Relaxed structures from a DFT study of these cases:
- an As vacancy with added F near the interface of Al2O3 on As-terminated GaAs(001)
- an As vacancy near the interface of Al2O3 on As-terminated GaAs(001)

They can include metastable forms and reference structures, such as a clean host or a free molecule. Learned potentials proposed many of the starting structures, and made any amorphous part.

A periodic cell (Al56As55FGa48H4O78, charge +2), relaxed in r2SCAN:
242
Lattice="11.3358 0 0 0 11.3358 0 -0.0883 -0.3394 31.3893" pbc="T T T"
As 9.617 3.47 0.044
As 3.622 3.514 0.279
As 1.102 6.523 0.264
As 7.551 7.329 0.309
As 0.869 0.418 0.378
H 0.039 5.47 0.53
As 10.332 10.037 0.565
As 4.855 10.171 0.741
As 6.566 0.601 0.916
Ga 8.58 5.298 1.383
Ga 11.161 2.535 1.616
Ga 5.381 2.687 1.748
Ga 2.7 5.283 1.68
Ga 0.036 8.084 1.799
Ga 5.898 8.198 1.868
Ga 2.754 11.039 1.879
Ga 8.575 10.958 2.074
As 7.068 3.996 2.983
As 4.23 6.76 3.026
As 1.309 3.872 3.143
As 9.837 6.7 3.107
As 1.437 9.503 3.236
As 4.119 1.185 3.275
As 9.931 1.185 3.284
As 7.139 9.56 3.442
Ga 8.402 2.601 4.547
Ga 11.263 5.32 4.535
Ga 5.64 5.351 4.464
Ga 2.865 8.094 4.589
Ga -0.003 10.993 4.605
Ga 5.597 11.061 4.639
Ga 2.704 2.567 4.659
Ga 8.546 8.066 4.692
As 7.039 1.152 5.997
As 4.214 3.982 5.97
As 9.838 3.958 6.003
As 1.384 6.714 5.972
As 7.013 6.711 6.012
As 4.202 9.589 6.011
As 9.928 9.578 6.03
As 1.361 1.084 6.053
Ga 11.249 2.513 7.398
Ga 5.606 2.555 7.388
Ga 2.793 5.35 7.412
Ga 8.434 5.339 7.434
Ga 0.012 8.16 7.399
Ga 5.633 8.185 7.396
Ga 2.793 11.006 7.436
Ga 8.467 11.03 7.378
As 4.214 1.125 8.818
As 9.857 1.104 8.835
As 1.352 3.923 8.812
As 7.014 3.933 8.846
As 4.2 6.792 8.823
As 9.879 6.779 8.804
As 1.379 9.58 8.845
As 7.047 9.615 8.804
Ga 2.769 2.516 10.222
Ga 8.44 2.526 10.233
Ga 11.261 5.342 10.203
Ga 5.605 5.378 10.219
Ga 8.477 8.207 10.201
Ga 5.643 11.049 10.207
Ga 11.279 11.001 10.216
Ga 2.802 8.192 10.251
As 1.358 1.075 11.626
As 4.175 3.98 11.63
As 1.35 6.744 11.627
As 7.06 6.785 11.624
As 4.214 9.656 11.632
As 7.06 1.104 11.669
As 9.817 3.978 11.656
As 9.844 9.617 11.666
Ga 11.221 2.486 12.955
Ga 5.626 2.577 12.98
Ga 11.268 8.158 13.001
Ga 5.682 8.255 12.96
Ga 2.72 5.335 13.072
Ga 8.402 5.391 13.113
Ga 2.798 11.045 13.072
Ga 8.486 11.061 13.124
As 4.223 1.225 14.415
As 1.297 3.807 14.415
As 4.221 6.902 14.378
As 1.347 9.549 14.417
As 9.925 1.152 14.517
As 7.006 3.913 14.546
As 9.908 6.76 14.545
As 6.983 9.62 14.526
Ga 5.155 5.069 15.592
Ga 8.813 8.574 15.728
Ga 5.639 -0.117 15.86
Ga 2.743 2.487 15.928
Ga 11.191 5.12 15.875
Ga 2.798 8.237 15.872
Ga 0.12 11.053 15.876
Ga 8.428 2.461 16.009
As 1.887 6.137 16.957
As 3.728 10.22 17.134
As 9.56 10.277 17.182
As 1.886 0.615 17.394
As 9.902 3.775 17.419
As 3.667 4.405 17.364
As 6.982 1.105 17.505
H 5.872 2.183 17.635
H 1.463 6.382 18.383
F 7.164 6.444 18.602
Al 8.608 5.254 18.755
Al 10.064 9.821 19.451
Al 4.294 10.211 19.5
O 9.718 6.12 19.763
Al 6.435 7.293 19.977
O 10.924 8.307 19.973
O 5.124 8.621 19.957
O 5.368 0.228 20.124
O 8.433 10.113 20.142
O 8.141 4.358 20.25
O 2.247 7.441 20.235
O 2.627 10.259 20.173
O 2.754 1.946 20.282
Al 7.297 0.085 20.408
Al 1.507 0.544 20.445
O 5.483 3.201 20.447
Al 1.223 9.046 20.41
O 0.113 10.628 20.399
O 5.141 6.191 20.519
O 8.264 1.582 20.576
Al 4.467 1.733 20.614
O 0.276 1.939 20.606
O 0.361 4.609 20.637
Al 3.941 7.509 20.721
O 2.854 4.641 20.808
Al 1.563 5.873 20.832
Al 7.242 3.031 20.874
O 7.804 7.735 20.905
Al 1.545 3.234 20.971
Al 9.909 4.749 21.001
Al 9.664 7.424 21.012
Al 4.589 4.625 21.195
Al 10.007 1.642 21.308
Al 7.925 9.216 21.993
O 9.701 3.246 22.09
O 9.793 6.046 22.239
O 9.671 8.901 22.196
O 1.102 9.027 22.183
O 7.258 10.897 22.19
O 1.785 0.587 22.305
O 4.417 1.662 22.378
O 3.785 7.7 22.449
Al 10.999 10.125 22.443
O 10.181 0.385 22.505
O 1.352 6.336 22.54
O 7.022 2.86 22.639
O 1.493 3.416 22.905
O 4.859 4.493 22.895
O 4.195 10.225 22.897
Al 3.419 0.35 23.056
Al 2.094 7.881 23.06
O 6.691 8.503 23.211
Al 4.946 8.791 23.312
Al 5.462 2.554 23.503
Al 8.589 3.033 23.463
Al 1.359 1.771 23.61
Al 7.542 0.204 23.834
Al 1.325 5.031 23.754
Al 9.555 5.913 23.97
O -0.068 10.345 24.226
O 8.671 1.52 24.274
O 6.029 0.915 24.404
O 8.5 4.488 24.391
O 2.754 1.092 24.522
O 8.759 7.382 24.477
Al 10.083 0.39 24.603
O -0.018 1.796 24.649
Al 4.614 5.028 24.633
O 2.78 5.591 24.616
O 8.698 10.377 24.587
O 11.121 5.349 24.695
O 2.08 8.475 24.701
Al 6.74 7.636 24.87
O 4.944 3.285 24.985
O 6.296 5.904 25.044
O 4.928 8.211 24.969
Al 9.125 8.854 25.397
Al 0.801 9.503 25.45
Al 7.508 4.864 25.871
Al 3.494 8.986 25.858
O 4.269 10.575 25.943
Al 5.623 0.345 26.043
Al 2.873 0.53 26.224
O 7.569 8.501 26.295
O 10.742 8.727 26.318
Al -0.003 1.972 26.444
Al 2.757 6.01 26.42
O 1.944 10.319 26.446
O 10.325 0.485 26.525
O 4.175 5.021 26.515
Al 10.839 5.114 26.549
O 8.993 5.617 26.615
O 1.73 1.863 26.839
Al 4.738 3.361 26.765
O 7.019 0.038 26.944
O 4.468 1.489 26.869
O 10.609 3.452 26.989
O 6.566 3.801 26.984
O 1.168 5.583 26.991
O 3.183 7.661 27
Al 7.704 8.383 28.024
Al 11.12 8.655 28.148
Al 10.339 0.285 28.302
O 3.763 3.135 28.445
Al 8.838 5.652 28.399
O 7.414 6.714 28.499
Al 1.751 2.353 28.591
O 10.563 5.516 28.635
O 9.403 8.579 28.64
Al 6.957 0.119 28.666
O 11.217 1.75 28.716
O 1.056 7.601 28.706
O 0.203 10.314 28.685
Al 4.454 1.377 28.781
Al 6.83 3.551 28.762
Al 2.973 7.691 28.795
O 8.499 4.014 28.883
Al 1.062 5.722 28.935
O 5.151 -0.261 28.988
O 6.247 1.911 29.01
O 8.811 -0.011 29.135
O 2.673 0.871 29.087
Al 10.543 3.513 29.071
O 2.926 5.878 29.099
O 1.062 3.879 29.165
O 4.851 7.773 29.311
O 7.104 9.52 29.25
O 5.676 4.836 29.421
O 2.955 9.414 29.396
Al 1.761 10.727 29.573
Al 3.918 4.473 29.657
Al 6.109 6.55 29.76
Al 4.775 9.532 29.75
Al 8.796 9.703 29.989
H 6.852 0.429 30.849

A periodic cell (Al56As55FGa48H4O78), relaxed in r2SCAN:
242
Lattice="11.3358 0 0 0 11.3358 0 -0.0883 -0.3394 31.3893" pbc="T T T"
As 9.633 3.452 0.031
As 3.649 3.53 0.244
As 1.136 6.529 0.263
As 7.533 7.281 0.32
As 0.881 0.392 0.37
H 0.063 5.471 0.468
As 10.334 10.009 0.56
As 4.85 10.138 0.732
As 6.557 0.573 0.924
Ga 8.566 5.255 1.393
Ga 11.15 2.502 1.624
Ga 2.697 5.253 1.688
Ga 5.366 2.663 1.753
Ga 0.03 8.046 1.815
Ga 5.882 8.155 1.874
Ga 2.744 11.001 1.888
Ga 8.565 10.919 2.08
As 7.054 3.956 3.005
As 4.213 6.725 3.052
As 9.82 6.659 3.119
As 1.299 3.835 3.151
As 9.915 1.148 3.296
As 4.103 1.153 3.283
As 1.421 9.47 3.254
As 7.121 9.52 3.452
Ga 5.621 5.309 4.498
Ga 8.38 2.552 4.581
Ga 11.244 5.274 4.562
Ga 2.837 8.052 4.624
Ga 11.307 10.952 4.637
Ga 2.68 2.522 4.687
Ga 8.519 8.02 4.719
Ga 5.574 11.019 4.666
As 7.01 1.106 6.032
As 4.187 3.937 6
As 9.814 3.91 6.034
As 1.354 6.669 6.006
As 6.987 6.665 6.049
As 4.172 9.548 6.041
As 1.332 1.039 6.085
As 9.899 9.53 6.059
Ga 5.572 2.509 7.439
Ga 5.593 8.136 7.449
Ga 8.428 10.971 7.429
Ga 11.212 2.456 7.453
Ga 2.763 5.3 7.461
Ga 8.403 5.283 7.485
Ga 11.305 8.104 7.452
Ga 2.751 10.952 7.488
As 9.812 1.04 8.885
As 4.177 1.068 8.859
As 1.315 3.872 8.852
As 6.977 3.882 8.901
As 4.158 6.745 8.877
As 9.831 6.729 8.858
As 1.334 9.523 8.897
As 7.007 9.559 8.855
Ga 8.384 2.449 10.31
Ga 2.729 2.458 10.276
Ga 5.583 5.349 10.293
Ga 11.217 5.283 10.266
Ga 2.741 8.128 10.335
Ga 8.415 8.142 10.29
Ga 11.206 10.915 10.296
Ga 5.595 10.989 10.275
As 1.307 1.006 11.658
As 4.144 3.93 11.663
As 9.752 3.927 11.693
As 1.266 6.699 11.703
As 7.018 6.733 11.738
As 4.177 9.587 11.699
As 7.015 1.008 11.754
As 9.788 9.521 11.762
Ga 11.157 2.425 12.975
Ga 5.591 2.529 13.035
Ga 2.665 5.275 13.103
Ga 5.638 8.22 13.108
Ga 2.729 10.967 13.124
Ga 11.093 7.978 13.18
Ga 8.453 5.39 13.251
Ga 8.399 10.911 13.268
As 4.112 1.222 14.431
As 1.223 3.766 14.415
As 4.142 6.834 14.443
As 1.27 9.453 14.44
As 9.852 1.089 14.524
As 6.976 3.856 14.599
As 6.907 9.537 14.747
As 9.664 6.832 14.805
Ga 5.102 4.992 15.636
Ga 11.053 5.102 15.792
Ga 5.506 -0.129 15.852
Ga 2.707 8.175 15.949
Ga 0.008 10.966 15.855
Ga 2.626 2.461 15.951
Ga 8.415 2.398 16.075
As 1.784 6.049 16.977
Ga 7.618 8.761 17.083
As 3.606 10.236 17.143
As 9.541 10.204 17.214
As 1.743 0.59 17.391
As 9.996 3.632 17.425
As 3.582 4.327 17.381
As 6.905 1.061 17.538
H 5.826 2.169 17.703
H 1.342 6.254 18.414
F 7.191 6.044 18.512
Al 8.696 5.142 18.719
Al 6.534 7.532 19.439
Al 10.061 9.908 19.444
Al 4.267 10.353 19.467
O 9.79 6.097 19.681
O 10.936 8.369 19.925
O 5.132 8.849 19.932
O 5.334 0.364 20.118
O 8.424 10.193 20.145
O 5.183 6.362 20.204
O 2.291 7.54 20.173
O 2.609 10.368 20.18
Al 7.269 0.165 20.334
O 2.771 2.017 20.277
O 8.274 4.317 20.275
Al 1.507 0.604 20.416
Al 1.234 9.1 20.372
O 0.095 10.686 20.439
O 5.525 3.324 20.473
O 8.267 1.628 20.609
Al 4.482 1.876 20.614
O 0.296 2 20.616
O 0.425 4.664 20.634
Al 4.031 7.638 20.588
O 2.92 4.716 20.748
Al 1.636 5.949 20.748
O 7.807 7.772 20.67
Al 7.265 3.09 20.903
Al 1.599 3.305 20.942
Al 9.643 7.437 20.875
Al 9.972 4.766 20.974
Al 4.683 4.866 21.085
Al 10.024 1.677 21.303
Al 7.909 9.236 21.796
O 9.768 3.272 22.127
O 9.643 8.915 22.116
O 1.111 9.069 22.148
O 7.227 10.92 22.145
O 9.805 6.093 22.167
O 1.805 0.645 22.287
O 3.831 7.794 22.331
O 4.456 1.699 22.384
Al 10.975 10.133 22.378
O 10.166 0.41 22.509
O 1.416 6.397 22.474
O 7.036 2.894 22.678
O 4.912 4.981 22.777
O 1.56 3.469 22.882
Al 3.422 0.374 23.006
Al 2.159 7.946 22.973
O 4.229 10.265 23.013
O 6.763 8.506 23.117
Al 5.023 8.802 23.208
Al 8.634 3.052 23.465
Al 1.411 1.832 23.583
Al 5.581 2.348 23.564
Al 1.388 5.096 23.676
Al 7.617 0.165 23.773
Al 9.602 5.945 23.885
O -0.056 10.345 24.173
O 8.686 1.531 24.27
O 6.101 0.837 24.43
O 8.574 4.518 24.384
O 8.814 7.393 24.449
O 2.804 1.125 24.497
Al 4.689 5.126 24.513
Al 10.126 0.412 24.553
O 0.026 1.82 24.616
O 11.169 5.388 24.623
O 2.803 5.641 24.589
O 2.153 8.523 24.637
O 8.749 10.393 24.584
O 4.995 3.353 24.835
Al 6.831 7.655 24.781
O 5.009 8.214 24.88
O 6.378 5.946 25.052
Al 9.19 8.867 25.356
Al 0.853 9.53 25.382
Al 7.579 4.906 25.848
Al 3.59 8.943 25.759
O 4.282 10.548 26.007
Al 5.664 0.28 26.064
Al 2.891 0.538 26.189
O 7.628 8.514 26.253
O 10.805 8.737 26.272
Al 0.043 1.997 26.406
O 4.218 5.027 26.448
Al 10.884 5.123 26.445
Al 2.788 6.004 26.372
O 1.9 10.4 26.414
O 10.36 0.524 26.501
Al 4.793 3.379 26.646
O 9.072 5.647 26.617
O 4.533 1.511 26.803
O 1.777 1.904 26.805
O 6.614 3.8 26.914
O 3.225 7.665 26.939
O 7.061 0.003 26.964
O 10.665 3.482 26.952
O 1.183 5.609 26.963
Al 7.755 8.408 27.983
Al 11.175 8.688 28.09
Al 10.382 0.323 28.271
O 3.801 3.144 28.394
Al 8.898 5.669 28.398
O 7.475 6.741 28.49
Al 1.806 2.38 28.552
O 9.46 8.605 28.595
Al 7.001 0.129 28.679
Al 4.499 1.401 28.731
O -0.071 1.782 28.699
Al 6.86 3.568 28.7
O 10.602 5.51 28.721
O 1.096 7.622 28.665
Al 3.01 7.71 28.735
O 0.231 10.341 28.669
O 8.524 4.028 28.851
Al 1.094 5.743 28.903
O 5.189 -0.24 28.989
O 2.715 0.886 29.046
O 6.289 1.927 28.978
O 8.863 0.023 29.125
Al 10.602 3.546 29.071
O 1.125 3.9 29.146
O 2.963 5.899 29.051
O 7.17 9.534 29.237
O 4.89 7.798 29.263
O 5.707 4.855 29.354
O 2.981 9.43 29.354
Al 1.792 10.749 29.541
Al 3.952 4.484 29.603
Al 6.144 6.565 29.721
Al 4.786 9.549 29.731
Al 8.866 9.728 29.944
H 6.854 0.405 30.857

A periodic cell (Al56As55FGa48H4O78), relaxed in r2SCAN:
242
Lattice="11.3358 0 0 0 11.3358 0 -0.0883 -0.3394 31.3893" pbc="T T T"
As 9.629 3.46 0.059
As 3.643 3.522 0.273
As 1.139 6.53 0.277
As 7.549 7.301 0.302
As 0.877 0.394 0.385
H 0.072 5.474 0.516
As 10.332 10.013 0.553
As 4.867 10.143 0.744
As 6.577 0.58 0.921
Ga 8.593 5.279 1.399
Ga 11.178 2.514 1.624
Ga 2.72 5.268 1.7
Ga 5.397 2.675 1.751
Ga 0.055 8.066 1.815
Ga 5.918 8.172 1.879
Ga 2.772 11.015 1.886
Ga 8.594 10.934 2.083
As 7.095 3.966 3.002
As 4.262 6.731 3.05
As 9.863 6.673 3.121
As 1.337 3.842 3.158
As 4.147 1.16 3.282
As 9.96 1.154 3.297
As 1.465 9.478 3.25
As 7.168 9.529 3.455
Ga 5.678 5.32 4.496
Ga 8.437 2.569 4.575
Ga 11.296 5.29 4.559
Ga 2.898 8.067 4.614
Ga 0.032 10.966 4.631
Ga 2.741 2.538 4.683
Ga 8.581 8.036 4.717
Ga 5.632 11.034 4.661
As 7.084 1.111 6.023
As 4.262 3.94 5.996
As 9.883 3.919 6.029
As 1.429 6.675 5.996
As 7.067 6.667 6.041
As 4.249 9.551 6.034
As 1.409 1.044 6.077
As 9.976 9.538 6.054
Ga 5.66 2.516 7.431
Ga 11.302 2.472 7.435
Ga 2.849 5.311 7.447
Ga 0.064 8.119 7.438
Ga 5.693 8.147 7.431
Ga 8.52 10.986 7.418
Ga 8.487 5.293 7.483
Ga 2.844 10.965 7.476
As 1.417 3.874 8.838
As 4.279 6.738 8.848
As 9.937 6.736 8.841
As 7.111 9.567 8.841
As 4.28 1.072 8.853
As 9.921 1.051 8.866
As 7.082 3.871 8.895
As 1.445 9.527 8.883
Ga -0.005 5.295 10.243
Ga 8.507 2.448 10.304
Ga 2.836 2.465 10.264
Ga 5.688 5.334 10.276
Ga 2.896 8.14 10.292
Ga 8.54 8.159 10.268
Ga 0 10.941 10.268
Ga 5.72 11.006 10.267
As 1.449 6.688 11.639
As 1.434 1.013 11.657
As 4.262 3.913 11.664
As 9.891 3.926 11.682
As 7.133 6.735 11.688
As 4.313 9.593 11.679
As 9.913 9.566 11.725
As 7.16 1 11.756
Ga 11.283 2.419 12.987
Ga 5.728 2.512 13.026
Ga 0.023 8.087 13.024
Ga 2.8 5.272 13.102
Ga 5.808 8.244 13.074
Ga 2.893 10.987 13.112
Ga 8.532 5.367 13.184
Ga 8.539 10.908 13.306
As 1.403 3.711 14.424
As 4.292 6.846 14.393
As 1.428 9.5 14.428
As 4.353 1.133 14.456
As 9.997 1.114 14.572
As 7.104 3.862 14.582
As 10.043 6.747 14.551
As 7.174 9.378 14.752
Ga 5.249 5.026 15.614
Ga 11.246 5.014 15.834
Ga 2.862 2.416 15.945
Ga 2.857 8.171 15.894
Ga 0.185 10.989 15.906
Ga 5.761 11.059 15.885
Ga 8.546 2.462 16.111
Ga 8.826 7.983 16.351
As 1.952 6.052 16.942
As 3.781 10.16 17.146
As 9.659 10.156 17.116
As 1.96 0.573 17.389
As 3.751 4.344 17.37
As 7.059 1.019 17.532
As 9.883 3.912 17.524
H 5.942 2.084 17.682
Al 8.79 6.07 18.073
H 1.541 6.294 18.376
F 6.949 6.49 18.573
Al 10.059 9.894 19.404
Al 4.274 10.21 19.513
O 9.574 6.273 19.631
Al 6.392 7.239 20.013
O 10.906 8.368 19.975
O 5.082 8.633 20.01
O 5.309 0.26 20.099
O 8.44 10.184 20.13
O 2.195 7.492 20.225
O 2.603 10.301 20.182
Al 7.281 0.165 20.293
O 2.691 1.999 20.275
Al 1.467 0.595 20.419
O 5.395 3.217 20.448
Al 1.196 9.097 20.406
O 0.087 10.678 20.416
O 7.979 4.535 20.475
O 5.051 6.198 20.549
Al 4.403 1.749 20.596
O 8.213 1.672 20.552
O 0.218 1.976 20.562
O 0.244 4.683 20.559
Al 3.885 7.526 20.724
O 2.753 4.69 20.774
Al 9.7 4.84 20.809
Al 1.457 5.93 20.778
Al 7.17 3.127 20.875
Al 1.438 3.302 20.903
O 7.74 7.817 20.895
Al 9.598 7.505 20.954
Al 4.494 4.631 21.173
Al 9.946 1.724 21.284
Al 7.883 9.305 21.93
O 9.686 3.302 22.082
O 9.766 6.119 22.131
O 7.203 10.97 22.131
O 9.62 8.968 22.183
O 1.065 9.08 22.182
O 1.72 0.618 22.288
O 4.354 1.66 22.366
Al 10.955 10.189 22.391
O 10.134 0.455 22.491
O 1.302 6.38 22.505
O 3.735 7.723 22.455
O 6.95 2.842 22.649
O 1.43 3.452 22.855
O 4.761 4.493 22.88
Al 3.342 0.372 23.037
Al 2.043 7.919 23.036
O 4.097 10.235 22.97
O 6.655 8.568 23.205
Al 4.907 8.813 23.294
Al 8.539 3.081 23.405
Al 5.4 2.552 23.486
Al 1.303 1.817 23.567
Al 1.271 5.06 23.684
Al 7.496 0.266 23.772
Al 9.51 5.948 23.842
O 11.213 10.39 24.196
O 8.621 1.578 24.263
O 5.978 0.918 24.399
O 8.462 4.538 24.351
O 8.725 7.393 24.448
Al 10.03 0.442 24.546
O 2.693 1.129 24.507
O -0.057 1.837 24.631
Al 4.555 5.036 24.604
O 11.064 5.373 24.623
O 2.711 5.596 24.597
O 8.643 10.431 24.557
O 2.025 8.488 24.691
Al 6.705 7.663 24.834
O 4.904 3.3 24.973
O 6.249 5.929 25.026
O 4.89 8.227 24.957
Al 9.086 8.893 25.331
Al 0.752 9.542 25.407
Al 7.482 4.899 25.833
Al 3.452 8.995 25.826
Al 5.588 0.344 26.029
O 4.22 10.585 25.966
Al 2.829 0.548 26.199
O 7.547 8.52 26.265
O 10.698 8.764 26.284
Al -0.037 1.998 26.41
Al 10.789 5.117 26.437
Al 2.689 6.026 26.386
O 1.884 10.35 26.422
O 10.285 0.525 26.515
O 4.109 5.032 26.495
O 8.978 5.622 26.62
Al 4.703 3.38 26.743
O 1.69 1.879 26.834
O 4.438 1.503 26.858
O 6.972 0.038 26.951
O 10.596 3.481 26.977
O 6.535 3.837 26.961
O 1.083 5.625 26.965
O 3.136 7.673 26.978
Al 7.691 8.399 27.992
Al 11.095 8.686 28.105
Al 10.31 0.319 28.285
O 3.74 3.149 28.433
Al 8.82 5.653 28.402
O 7.401 6.732 28.488
Al 1.708 2.361 28.579
O 9.386 8.598 28.618
Al 6.927 0.131 28.667
O 11.184 1.777 28.734
Al 6.796 3.569 28.733
O 10.521 5.512 28.742
O 1.016 7.623 28.69
O 0.173 10.341 28.671
Al 4.426 1.393 28.763
Al 2.939 7.702 28.77
O 8.464 4.015 28.887
Al 1.014 5.741 28.907
O 5.125 -0.243 29.013
O 6.221 1.928 28.996
O 8.788 0.005 29.129
O 2.643 0.887 29.077
Al 10.526 3.549 29.084
O 2.885 5.893 29.069
O 1.053 3.898 29.153
O 7.088 9.524 29.236
O 4.824 7.779 29.3
O 5.644 4.857 29.396
O 2.931 9.424 29.383
Al 3.886 4.492 29.634
Al 1.735 10.738 29.556
Al 6.094 6.563 29.743
Al 4.749 9.537 29.745
Al 8.785 9.713 29.968
H 6.87 0.401 30.854

A periodic cell (Al56As55FGa48H4O78, charge +1, net moment 1 μB), relaxed in r2SCAN:
242
Lattice="11.3358 0 0 0 11.3358 0 -0.0883 -0.3394 31.3893" pbc="T T T"
As 9.621 3.468 0.043
As 3.628 3.518 0.273
As 1.106 6.523 0.264
As 7.544 7.317 0.313
As 0.869 0.411 0.379
H 0.041 5.47 0.518
As 10.329 10.03 0.561
As 4.853 10.161 0.741
As 6.563 0.593 0.918
Ga 8.575 5.287 1.393
Ga 11.157 2.528 1.623
Ga 2.698 5.275 1.685
Ga 5.377 2.679 1.754
Ga 0.033 8.074 1.805
Ga 5.893 8.186 1.874
Ga 2.751 11.028 1.885
Ga 8.572 10.947 2.078
As 7.066 3.982 2.994
As 4.227 6.749 3.036
As 1.308 3.862 3.149
As 9.834 6.688 3.113
As 1.434 9.492 3.243
As 4.117 1.174 3.281
As 9.929 1.173 3.29
As 7.136 9.547 3.447
Ga 5.638 5.337 4.48
Ga 8.4 2.586 4.565
Ga 11.261 5.308 4.55
Ga 2.86 8.081 4.605
Ga -0.006 10.981 4.62
Ga 2.702 2.555 4.673
Ga 8.541 8.052 4.705
Ga 5.596 11.048 4.653
As 7.037 1.135 6.014
As 9.837 3.944 6.017
As 4.213 3.966 5.984
As 1.381 6.699 5.988
As 7.012 6.694 6.026
As 4.2 9.575 6.024
As 9.925 9.562 6.042
As 1.359 1.07 6.065
Ga 5.605 2.539 7.413
Ga 11.249 2.498 7.422
Ga 2.793 5.334 7.436
Ga 0.005 8.143 7.423
Ga 5.629 8.165 7.419
Ga 8.465 11.009 7.403
Ga 8.432 5.322 7.457
Ga 2.792 10.992 7.457
As 4.215 1.105 8.839
As 1.354 3.906 8.832
As 4.199 6.774 8.846
As 9.875 6.76 8.827
As 7.046 9.59 8.823
As 9.856 1.085 8.853
As 7.013 3.916 8.868
As 1.377 9.564 8.86
Ga 11.266 5.327 10.235
Ga 8.463 8.176 10.239
Ga 5.644 11.025 10.237
Ga 11.279 10.983 10.244
Ga 2.776 2.503 10.253
Ga 8.436 2.502 10.264
Ga 5.606 5.36 10.256
Ga 2.793 8.174 10.281
As 1.362 1.058 11.648
As 7.051 1.083 11.696
As 4.18 3.96 11.662
As 9.819 3.956 11.672
As 1.36 6.72 11.659
As 7.052 6.76 11.67
As 4.21 9.636 11.656
As 9.841 9.595 11.684
Ga 11.228 2.472 12.983
Ga 5.638 2.574 13.033
Ga 11.265 8.133 13.021
Ga 5.634 8.21 13.014
Ga 2.756 5.327 13.13
Ga 2.805 11.034 13.106
Ga 8.483 11.039 13.148
Ga 8.386 5.327 13.158
As 1.311 3.79 14.434
As 1.348 9.527 14.431
As 9.929 1.128 14.536
As 4.219 1.222 14.456
As 9.903 6.726 14.55
As 4.254 6.822 14.454
As 6.968 9.601 14.535
As 6.972 3.903 14.592
Ga 8.765 8.506 15.741
Ga 5.631 -0.143 15.887
Ga 11.202 5.102 15.891
Ga 2.806 8.196 15.863
Ga 0.122 11.026 15.895
Ga 2.774 2.527 15.988
Ga 8.431 2.473 15.998
Ga 5.478 5.344 15.987
As 1.875 6.12 16.99
As 3.712 10.189 17.139
As 9.552 10.23 17.166
As 1.884 0.596 17.413
As 9.912 3.755 17.437
As 3.646 4.404 17.421
As 7.008 1.071 17.522
H 5.898 2.142 17.696
H 1.379 6.391 18.393
F 7.196 6.494 18.62
Al 8.599 5.271 18.723
Al 10.071 9.822 19.432
Al 4.291 10.22 19.489
O 9.71 6.137 19.746
Al 6.441 7.316 19.973
O 10.934 8.314 19.976
O 5.131 8.643 19.972
O 5.354 0.241 20.111
O 8.446 10.121 20.141
O 8.14 4.376 20.237
O 2.256 7.463 20.234
O 2.631 10.272 20.18
Al 7.302 0.106 20.339
O 2.753 1.967 20.273
Al 1.507 0.56 20.4
O 5.486 3.212 20.439
Al 1.231 9.061 20.404
O 0.108 10.638 20.399
O 5.149 6.208 20.52
O 8.273 1.6 20.561
Al 4.465 1.748 20.593
O 0.275 1.955 20.588
O 0.36 4.626 20.622
Al 3.949 7.521 20.716
O 2.852 4.662 20.82
Al 1.561 5.892 20.806
Al 7.246 3.046 20.854
Al 1.545 3.252 20.948
O 7.805 7.754 20.914
Al 9.904 4.764 20.971
Al 9.661 7.437 21
Al 4.59 4.639 21.175
Al 10.008 1.659 21.289
Al 7.934 9.252 21.964
O 9.705 3.263 22.075
O 9.794 6.056 22.222
O 9.675 8.919 22.192
O 1.109 9.046 22.178
O 7.254 10.927 22.156
O 1.778 0.602 22.283
O 4.415 1.673 22.362
O 3.792 7.712 22.447
Al 11.005 10.147 22.416
O 10.182 0.409 22.498
O 1.349 6.354 22.523
O 7.024 2.874 22.623
O 1.488 3.43 22.891
O 4.862 4.498 22.88
O 4.178 10.236 22.923
Al 3.409 0.367 23.032
Al 2.097 7.895 23.044
O 6.699 8.537 23.209
Al 4.953 8.806 23.302
Al 8.59 3.049 23.442
Al 5.459 2.573 23.48
Al 1.352 1.784 23.584
Al 1.324 5.044 23.728
Al 7.539 0.224 23.8
Al 9.558 5.926 23.949
O 11.266 10.361 24.21
O 8.668 1.539 24.26
O 6.031 0.928 24.391
O 8.503 4.501 24.379
O 2.747 1.106 24.505
O 8.762 7.39 24.47
Al 10.08 0.407 24.574
O -0.019 1.812 24.633
Al 4.615 5.038 24.615
O 2.779 5.598 24.601
O 8.694 10.398 24.57
O 11.122 5.36 24.681
O 2.079 8.478 24.692
Al 6.745 7.653 24.855
O 4.95 3.298 24.972
O 6.298 5.918 25.032
O 4.932 8.221 24.961
Al 9.127 8.874 25.372
Al 0.802 9.516 25.428
Al 3.496 8.996 25.842
Al 7.511 4.876 25.856
O 4.27 10.585 25.943
Al 5.626 0.356 26.026
Al 2.873 0.54 26.204
O 7.576 8.515 26.283
O 10.743 8.743 26.301
Al -0.001 1.984 26.422
Al 2.754 6.022 26.399
O 1.942 10.331 26.428
O 10.326 0.502 26.513
O 4.172 5.031 26.502
Al 10.841 5.121 26.529
O 8.997 5.622 26.61
O 1.73 1.87 26.83
Al 4.74 3.373 26.75
O 7.015 0.048 26.94
O 4.471 1.501 26.857
O 10.617 3.461 26.98
O 6.568 3.815 26.973
O 1.166 5.596 26.981
O 3.184 7.67 26.988
Al 7.712 8.395 28.012
Al 11.125 8.67 28.129
Al 10.343 0.301 28.288
O 3.765 3.145 28.435
Al 8.841 5.659 28.392
O 7.421 6.727 28.494
Al 1.749 2.36 28.581
O 10.565 5.521 28.639
O 9.411 8.591 28.628
Al 6.957 0.128 28.66
O 11.22 1.761 28.718
O 1.056 7.612 28.694
O 0.206 10.328 28.673
Al 4.455 1.387 28.768
Al 6.83 3.562 28.751
Al 2.975 7.7 28.782
O 8.499 4.021 28.878
Al 1.063 5.733 28.925
O 5.152 -0.251 28.99
O 6.249 1.921 29.002
O 8.816 0.003 29.124
O 2.674 0.881 29.079
Al 10.548 3.523 29.07
O 2.927 5.89 29.093
O 1.068 3.889 29.156
O 7.114 9.53 29.241
O 4.854 7.784 29.3
O 5.677 4.847 29.407
O 2.954 9.423 29.387
Al 3.919 4.481 29.65
Al 1.761 10.737 29.568
Al 4.771 9.541 29.747
Al 6.112 6.56 29.752
Al 8.807 9.719 29.975
H 6.852 0.42 30.85
